Calculated properties

DD-PBE0 on HSE06 geometries predicts that Hf replacing Zr complexed with Ti replacing Zr in m-zirconia (charge -1, spin 1/2, about C1 symmetry, nucleus: Zr with 7 O at 2.06 to 2.29 Å, 3.43 Å from the atom with the most spin) (remark: not checked against measurements) has a CQ(⁹¹Zr) of -20.1 MHz.
optB88-vdW//rev-vdW-DF2 gives the reaction CH3Cl* → CH3* + Cl* on Al-terminated Ni2Al3(10-11) (remark: not checked against measurements) a reaction energy relative to isolated adsorbed species, without coadsorbate interactions of -2.72 eV.
DFT (r2SCAN) predicts that an O atom (bonded to 1 Ga and 3 Zn; 3.42 Å from the defect) at an O vacancy (charge +2; the missing O was bonded to 1 Ga and 2 Zn; nearest metals Zn at 2.3 Å, Zn at 2.4 Å, Ga at 2.5 Å, Zn at 2.9 Å and Ga at 3.0 Å) in amorphous mixed oxide of indium, gallium and zinc in the atomic proportions 1:3:6 (remark: such values missed their lab check; a learned potential made the glass; the sign means little, as η is near 1) has a ¹⁷O C_Q of -2.94 MHz and an electric field gradient asymmetry parameter of 0.91.
G0W0@ωB97X-D3(BJ)//ωB97X-D3(BJ) predicts that gaseous Zn(allyl) (name: (allyl)zinc) (remark: not checked against measurements) has an ionization energy of occupied level 13, counted from the highest, degenerate levels grouped of 18.4 eV, an ionization energy of occupied level 14, counted from the highest, degenerate levels grouped of 21.6 eV and an ionization energy of occupied level 15, counted from the highest, degenerate levels grouped of 24.7 eV.
r2SCAN+rVV10 gives Ce-doped t-Hf₀.₅Zr₀.₅O₂ (P42/nmc, 12.5% Ce on cation sites) (in-plane cell vectors of the polar phase's (111) plane scaled by -2% biaxial strain, own orientation of lowest energy, one special quasi-random Hf₁₄Zr₁₄Ce₄O₆₄ cell) (remark: the tetragonal cell is distorted, and is tetragonal only on average) an average Bader charge per Ce atom of 2.42 e.
ωB97M-V/C-PCM//B3LYP-D4 predicts that water-induced Si–Ge bond scission in aqueous Si(OH)₃-Ge(GeH₃)₃ (a molecular model of SiGe) (associative mechanism, in pure water, 3 extra water molecules treated explicitly) (remark: this method missed its lab check; ωB97M-V's barriers for Ge and SiGe are far above those from measured etch rates) has an activation free energy at 25 °C (largest rise from the reactants or any earlier minimum) of 68.3 kJ/mol and a log10 k (Eyring, per bond, k in s⁻¹, 25 °C, pure water) of 0.8.
r2SCAN + T-matrix and Boltzmann transport gives Re replacing Ga in wurtzite gallium nitride (q = +2, 2 unpaired e⁻, directional avg., excl. free-carrier scattering) (remark: this method missed its lab check on dopants that give free carriers; the defect's scattering is probably a little low; leaves out scattering by the defect's spin or reorientation) a defect concentration for a 10% reduction in lattice thermal conductivity at 300 K of 3.2e+18 cm⁻³ and a defect concentration for a 50% reduction in lattice thermal conductivity at 300 K of 4.8e+19 cm⁻³.
HISS predicts that O-vacancy defect in an a-In-Zn-O film composition of In:Zn = 5:1 (atomic) (no. of sampled sites that can trap electrons: 21, Fermi level position: CBM) (remark: a learned potential made the glass; not checked against measurements) has a fraction of sites for which q = +2 is the stable charge state of 67 % and a fraction of sites for which q = 0 is the stable charge state of 33 %.
G0W0@ωB97X-D3(BJ)//ωB97X-D3(BJ) gives gaseous Ru(CO)4(PH3) (name: tetracarbonyl(phosphine)ruthenium) (remark: not checked against measurements) an ionization energy of occupied level 19, counted from the highest, degenerate levels grouped of 34.9 eV.
r2SCAN on r2SCAN+rVV10 geometries gives a C atom (bonded to H, 2 C and Ni, and to Mo of the surface; one of 2 alike) of intact adsorbed NiCp2 on adsorbate-free Mo (110) facet (adsorbed at an areal density of 0.89/nm²) (remark: partly dissociated, with a bond stretched by over 18%; at best metastable, as a reacted form is lower) a Bader effective charge of carbon in the ground state of -0.28 e, a Bader charge of C with the core hole (hole charge included) of -1.15 e, a number of electrons gained by the adsorbate on core-hole formation from Bader analysis, which overestimates the charge transfer of 0.89 and a max–min spread in initial-state C 1s chemical shifts among like atoms of 0.19 eV.
hybrid DFT (HSE06) gives Hf replacing La complexed with Zr replacing La in hexagonal lanthanum oxide (lowest-energy configuration for each charge state) (remark: the supercell may bias an open shell's anisotropy; not checked against measurements) a lowest principal elastic dipole moment at charge -1 and EF = Ev (positive sign: defect expands the lattice) of -14.6 eV, a P2 (principal elastic dipole components ordered P1 ≤ P2 ≤ P3, positive = expansive), q = -1, EF = E_VBM of -3.9 eV and a highest principal component of the elastic dipole tensor, P_max (charge state -1, Fermi level at the valence band maximum, positive for expansion of the host) of -2.5 eV.
r2SCAN+rVV10 predicts that the band of the Si-H stretch of SiH bonded to Ge and two Si (one mode per cell) beside the reacting site before the step BH3(g) → BH2* + H* (at two bonded surface atoms (bare Ge and bare Ge)) on Si(110) surface with all other sites capped by H (lateral cell size 1.3 nm²) has a harmonic normal-mode frequency of 2129 cm^-1, a fundamental frequency in the Morse oscillator model of 2048 cm^-1 and a harmonic frequency with H replaced by D of 1531 cm^-1.
DFT (r2SCAN) gives Cl on O's site in amorphous Ga-Zn oxide (Ga:Zn = 1:1) (at an O site originally bonded to Ga at 1.85 Å, Ga at 1.89 Å, Zn at 1.97 Å) (remark: a learned potential made the glass; not checked against measurements; one site in one model) a Fermi level, counted upwards from the conduction band minimum, at which the ion takes two electrons and parts into a neutral O vacancy and a distant ion (charge +1) of 0.20 eV.
HSE06 on r2SCAN geometries predicts that a Ga atom (neighbours O at 1.82, 1.83 and 1.84 Å; H at 1.70 Å; nearest metal Zn at 3.03 Å; 1.7 Å from the defect) at an O vacancy holding one H (charge 0; as H on metal; the missing O was bonded to 2 Ga and 1 Zn; nearest metals Zn at 1.6 Å, Ga at 1.9 Å, Ga at 2.1 Å, Zn at 3.1 Å and Zn at 3.5 Å) in non-crystalline Ga-Zn oxide of metal composition Ga:Zn = 1:2 (remark: a learned potential made the glass; this form is never the stable one in HSE06) has a s-orbital spin population in the atom's PAW sphere of 0.006 electrons, a np↑ − np↓ within the atomic PAW sphere of 0.010 electrons and a d spin density integrated over the atom's PAW sphere of 0.004 electrons.
binary-encounter-Bethe (BEB) theory on G0W0 levels//ωB97X-D3(BJ) predicts that gaseous Mo(EtCp)(CO)2 (name: dicarbonyl(ethylcyclopentadienyl)molybdenum) (remark: not checked against measurements) has a maximum of the total ionization cross section σ_ion(E) for electron collisions of 30.7 Å² and an energy of the electron-impact ionisation cross-section maximum of 74 eV.
hybrid DFT (HSE06) predicts that Ga replacing Al complexed with the Al vacancy in w-aluminum nitride (charge -1, spin 1, about C1 symmetry, nucleus: Al with 4 N at 1.86 to 1.89 Å, 3.8 Å from the atom with the most spin, mean of 2 alike) (remark: the isotropic part lacks core polarization) has a principal ²⁷Al hyperfine coupling of smallest magnitude of -12.9 MHz, a principal ²⁷Al hyperfine coupling of second-largest magnitude of -14.7 MHz and a largest-magnitude principal value of the ²⁷Al hyperfine tensor of -14.9 MHz.
G0W0@ωB97X-D3(BJ)//ωB97X-D3(BJ) predicts that gaseous ReO3Me (name: methyltrioxorhenium) (remark: not checked against measurements) has an ionization energy of occupied level 1, counted from the highest, degenerate levels grouped of 12.2 eV, an ionization energy of occupied level 2, counted from the highest, degenerate levels grouped of 12.3 eV, an ionization energy of occupied level 3, counted from the highest, degenerate levels grouped of 13.4 eV, an ionization energy of occupied level 4, counted from the highest, degenerate levels grouped of 14.4 eV, an ionization energy of occupied level 5, counted from the highest, degenerate levels grouped of 15.0 eV and an ionization energy of occupied level 6, counted from the highest, degenerate levels grouped of 15.8 eV.
harmonic transition-state theory on r2SCAN+rVV10//rev-vdW-DF2 gives the reaction TiF4* → TiF3* + F* on Al-terminated Al3Ti(110) precovered with 15.0 F per nm² (1.4 nm² cell) (remark: the same calculation in rev-vdW-DF2 missed its lab check on clean surfaces' barriers; the layer has a lower arrangement that the search missed; the surface itself rearranges; the layer rearranges into a higher form than its reference, and a lower one may exist; may include a further rebuilding of the surface; a lower path, on which other bonds change too, may exist; only an estimate, as no saddle converged; may be too fast, as any rise to the separated fragments isn't counted) a log10 of the reactive sticking coefficient at 300 °C, neglecting site blocking by the layer of -22.8.
rev-vdW-DF2//r2SCAN+rVV10 gives the reaction H2O(g) → O(surface) + H2(g) on initially unpassivated 4H-SiC(112̄0) with 22.4 nm⁻² adsorbed O (lateral cell area of 1.07 nm²) (remark: r2SCAN+rVV10 missed its lab check on metals; a lower structure may exist; a rebuilt layer, which a real surface needn't reach) an avg. reaction energy, zero to current coverage of -1.08 eV.
RPBE on r2SCAN geometries gives amorphous Pd₈₀Si₂₀ with one added Mg atom (relaxation started from the biggest holes in the network, averaged over sites) (remark: not checked against measurements; a learned potential made the glass) a solution energy with bulk magnesium as the reference state of -1.00 eV.
G0W0@ωB97X-D3(BJ)//ωB97X-D3(BJ) predicts that gaseous Ir(O)H (name: hydridooxoiridium) (remark: not checked against measurements) has an ionization energy of occupied level 1, counted from the highest, degenerate levels grouped of 8.9 eV, an ionization energy of occupied level 2, counted from the highest, degenerate levels grouped of 9.4 eV, an ionization energy of occupied level 3, counted from the highest, degenerate levels grouped of 9.5 eV, an ionization energy of occupied level 4, counted from the highest, degenerate levels grouped of 9.6 eV, an ionization energy of occupied level 5, counted from the highest, degenerate levels grouped of 10.0 eV and an ionization energy of occupied level 6, counted from the highest, degenerate levels grouped of 10.4 eV.
DD-r2SCAN predicts that Bi on Y's site in cubic Y2O3 [Ia-3] (on the Y site with 6 O neighbours at a mean 2.28 Å, net spin 1 μB at charge +1 and 0 μB at charge 0) (remark: one charge is never the lowest (negative U); such values missed their lab check) has a vertical emission energy for radiative electron capture at charge state +1 of 3.31 eV and a vertical photoionisation energy for electron release from charge state 0 of 5.53 eV.
DFT (r2SCAN) gives an O atom (bonded to 1 In, 1 Ga and 2 Zn; 2.88 Å from the defect) at an O vacancy holding one H (charge -1; as H on metal; the missing O was bonded to 2 In and 1 Ga; nearest metals In at 1.9 Å, Ga at 1.9 Å, In at 2.4 Å, Zn at 2.6 Å and Zn at 3.3 Å) in amorphous mixed oxide of indium, gallium and zinc in the atomic proportions 2:1:3 (remark: such values missed their lab check; a learned potential made the glass; it may ionize in a larger cell; metals trap two of the electrons, and in HSE06 such forms are almost never as stable as charge +1; the sign means little, as η is near 1) a ¹⁷O C_Q of -2.52 MHz and an electric field gradient asymmetry parameter of 0.90.
transition-state theory on HSE06-D3(BJ)//r2SCAN+rVV10 gives the etch step (*Ge)(*GeH)2GeF + HF(g) + H2O(g) → (*GeH)2GeF2 + *GeH + H2O(g) (HF breaking the Ge-Ge back bond, with H2O as the proton's relay) on hydrogen-terminated germanium (110) with one Ge-H bond per top-layer atom (periodic slab with a lateral area of 1.36 nm²) (remark: r2SCAN+rVV10 missed its lab check on barriers; a higher saddle may lie on the way; a lower path may exist) a log10 of the rate constant in s⁻¹ for passage from the adsorbed state through the TS at 25 °C of -21.1, a log10 of the rate constant in s⁻¹ for passage from the adsorbed state through the TS at 250 °C of -7.3 and a log10 of the rate constant in s⁻¹ for passage from the adsorbed state through the TS at 600 °C of 0.0.
r2SCAN with half a core hole predicts that a hydroxyl's O at interstitial H (charge +1) in non-crystalline In-Zn oxide of metal composition In:Zn = 1:3 (remark: such values missed their lab check; a learned potential made the glass; some sites include a lasting rearrangement of the glass) has an O K-edge XAS centroid (528–548 eV, 1 eV broadening, calibrated to the measured ZnO peak), averaged over the 6 sites bonded to 2 In and 1 Zn of 539.94 eV, an O K-edge XAS centroid (528–548 eV, 1 eV broadening, calibrated to the measured ZnO peak), averaged over the 4 sites bonded to 1 In and 1 Zn of 540.08 eV, an O K-edge XAS centroid (528–548 eV, 1 eV broadening, calibrated to the measured ZnO peak), averaged over the 8 sites bonded to 1 In and 2 Zn of 539.93 eV, a center of gravity of the O K-edge absorption from 528 to 548 eV (mean of the 12 sites coordinated to 3 Zn, 1 eV broadening, energy scale calibrated to the measured ZnO peak) of 540.17 eV, an O K-edge XAS onset shift vs. the same atom without the defect (mean of 31 sites) of 1.95 eV and an O K-edge absorption onset shift relative to the same atom without the defect, minimum over 31 sites of 1.06 eV.
DFT (r2SCAN) gives Fe at the Cu(111)/TaN(0001) coincidence interface with Ta-terminated WC-type TaN (A = 0.66 nm² per solute, coincidence lattice of 4:3 surface meshes, azimuthal rotation 30°, TaN strained by -0.6% and -0.6%) (remark: not checked against measurements; an idealized interface, with no sites tried inside the TaN) an E_seg,min (from a bulk Cu substitutional site, negative if bound) of -0.44 eV.
dielectric-dependent r2SCAN hybrid on r2SCAN geometries gives C substituting for Sb at the Al core of a 30° Shockley partial in cubic aluminum antimonide [F4̄3m, cubic] (Burgers vector 1/6⟨112⟩, line along ⟨110⟩, glide plane (111), core structure: glide set, with its core atoms paired along the line, one defect per 17.5 Å of line) (remark: the same calculation in r2SCAN missed its lab check in Si; includes the potential of a charged line, which depends on the cell) a binding energy to the dislocation in charge state -1 (positive = attractive) of 0.32 eV.
hybrid DFT (HSE06) predicts that Hf replacing Al complexed with Mg replacing Al in θ-alumina [C2/m, monoclinic] (charge -1, spin 1/2, on the Al site with 6 O at a mean 1.93 Å and the Al site with 6 O at a mean 1.93 Å, about C1 symmetry, nucleus: Al with 4 O at 1.75 to 1.80 Å, 3.01 Å from the atom with the most spin) (remark: the isotropic part lacks core polarization) has an isotropic ²⁷Al HFCC of 15.4 MHz and a ²⁷Al anisotropic hyperfine constant b (A∥ = a + 2b) of 5.98 MHz.
HSE06 on r2SCAN geometries gives a Ga atom (bonded to 4 O; 2.62 Å from the defect) at interstitial H (charge +1; as a hydroxyl; nearest metals Zn at 2.3 Å, Zn at 2.4 Å, Zn at 2.5 Å, Ga at 2.6 Å and In at 2.9 Å) in amorphous InGaZnO4 (cooled at 3 K/ps) (remark: such values missed their lab check; a learned potential made the glass; includes a lasting rearrangement of the glass; the sign means little, as η is near 1) a quadrupole interaction constant C_Q of the ⁷¹Ga nucleus of -20.4 MHz.
G0W0@ωB97X-D3(BJ)//ωB97X-D3(BJ) predicts that gaseous Bi(NMe2)3 (name: tris(dimethylamido)bismuth) has an ionization energy of occupied level 1, counted from the highest, degenerate levels grouped of 7.6 eV.
DD-PBE0 on HSE06 geometries gives Fe replacing Hf in zircon-type hafnium silicate (charge -1, spin 5/2, about D2d symmetry, nucleus: Si with 4 O at 1.61 to 1.64 Å, 2.99 Å from the atom with the most spin, mean of 2 alike) (remark: the isotropic part lacks core polarization) an isotropic ²⁹Si hyperfine parameter A_iso of 1.20 MHz and a silicon-29 dipolar hyperfine coupling constant (A∥ − A_iso)/2 of -0.52 MHz.
ωB97M-V/SMD//B3LYP-D4 predicts that the Si–Si oxidation reaction between the HO₂⁻ anion and the SiH₂(SiH₃)–SiH₃ molecular cluster model of silicon in water (without extra explicit H₂O, c(etchant) = 1 mol/L, stepwise oxidation route) (remark: this method missed its lab check; with so few waters the separated reactants lie too high, so the etchant seems too reactive) has an electronic energy ΔE of the prereaction complex referenced to the free reactants of -10.9 kJ/mol, an electronic energy of the first intermediate relative to the separated reactants (with the bond whole) of -54.6 kJ/mol, an electronic energy of the second transition state relative to the separated reactants (Si-O forms and Si-O breaks) of -27.8 kJ/mol, a ΔE_elec of INT2 (adduct) vs. separated reactants of -52.3 kJ/mol, an electronic energy of the third transition state relative to the separated reactants (Si-O forms, Si-Si breaks and O-O breaks) of -16.3 kJ/mol and an electronic energy of the post-reactive complex measured from the reactants at infinite separation of -555.2 kJ/mol.